Crystal, Symmetry, Case, Theory, QS(Ir) [mm/s], V_zz(Ir) [×10²¹ V/m²], η of the EFG at Ir
MnIrAsO6, P-31c, 193Ir Mössbauer spectrum, r²SCAN, 0.29, 1.86, 0.00